Simulation summary

formula; symmetry; case; theory; result
rhombohedral Bi3InS3Se3; #160; +1% (001) biaxial strain; PBE+D3(BJ); m_e* 0.19 mₑ
tetragonal CoAgAl2; #123; -1.2% (001) biaxial strain; DFT-PBEsol; strain component in the direction normal to (001) 1.990 %